formula  space group  method  remark  result
Nb7Cr  I4/mmm  MACE-MPA-0 (machine-learned potential)  -  V/N 17.3 Å³/atom
ordered K2CuAs0.5Sb0.5  Amm2  DFT (PBEsol)  without LO-TO splitting  maximum zone-center phonon frequency (no LO-TO splitting) 278 cm⁻¹
Ag2YGaGeO6  C2  DFT (PBEsol)  -  E_form -1.71 eV per atom
CaMgAuSi2  I-4m2  MACE-MPA-0 (machine-learned potential)  without LO-TO splitting  maximum zone-center phonon frequency (no LO-TO splitting) 419 cm⁻¹